DFT results

CuNiAs2 (P-3m1) by DFT-r2SCAN -> states at the Fermi level 0.34 per eV per atom
LiSr2TcH6 (P-3m1) by DFT-r2SCAN -> mean Bader basin volume (Li) 3.1 Å³, mean Bader basin volume (Sr) 19.5 Å³, mean Bader basin volume (Tc) 18.1 Å³, mean Bader basin volume (H) 10.0 Å³
InCa4Ge3 (Pmm2) by DFT-r2SCAN -> resistivity times mean free path along worst axis 412 ×10⁻¹⁶ Ω m²
In6La5Ba (P2/m) by DFT-r2SCAN -> states at the Fermi level per eV per atom of its element (Ba 5d) 0.59, states at the Fermi level per eV per atom of its element (La 5d) 0.96, states at the Fermi level per eV per atom of its element (La 4f) 0.082, states at the Fermi level per eV per atom of its element (In 5s) 0.035, states at the Fermi level per eV per atom of its element (In 5p) 0.35
tetracarbonyldichloroosmium(II) (C2/c) by DFT-HSE06 -> calculated band gap 4.22 eV
La4SbPSe2 (P2/m) by r²SCAN+rVV10 -> mean Bader basin volume (La) 23.5 Å³, mean Bader basin volume (Sb) 40.9 Å³, mean Bader basin volume (P) 33.8 Å³, mean Bader basin volume (Se) 34.4 Å³
GaPtSm (Pnma) by DFT-r2SCAN -> states at Fermi level with spin-orbit coupling 0.52 per eV per atom
Ni5VP6O24 (R3) by r²SCAN+U -> bulk over shear modulus 2.18, longitudinal sound speed 7.03 km/s, transverse sound speed 3.75 km/s, mean sound speed 4.19 km/s, Debye temperature 549 K, minimum lattice thermal conductivity 1.6 W/(m K)
La5Si3O (I4/mcm) by DFT-r2SCAN -> magnetisation 0.051 T, spin polarisation at Fermi level 48 %
Ir2RuNi2 (Immm), 193Ir Mössbauer spectrum by DFT-r2SCAN -> isomer shift against Ir metal (Ir) 0.85 mm/s
Sc2Ba2Sb2S (I4/mmm) by r²SCAN+rVV10 -> shear modulus 25.6 GPa, Young's modulus 64.5 GPa, Poisson ratio 0.26, density 5.03 g/cm³, hydrostatic bulk modulus 43.2 GPa, universal anisotropy index 1.4
CuMg14ZnO16 (P4/mmm) by r²SCAN shifted to the HSE06 gap -> refractive index at 589 nm (across c) 1.71, refractive index at 589 nm (along c) 1.92
Hf3N4 (Fd-3m) by DFT-r2SCAN -> electrons per atom (filled shells, Hf 5d) 1.9, band centre from the valence band top (filled shells, Hf 5d) -3.12 eV, electrons per atom (filled shells, N 2p) 4.2, band centre from the valence band top (filled shells, N 2p) -2.46 eV
InPdU (P-62m) by DFT-r2SCAN -> electrons per atom (filled shells, In 5s) 1.1, band centre from the Fermi level (filled shells, In 5s) -5.79 eV, electrons per atom (filled shells, In 5p) 2.0, band centre from the Fermi level (filled shells, In 5p) -2.45 eV
ZnK2SiSe4 (Fddd) by r²SCAN+rVV10 -> energy of formation -1.05 eV per atom
HgMnGa4Se8 (C2) by r²SCAN+rVV10 -> energy of formation -0.68 eV per atom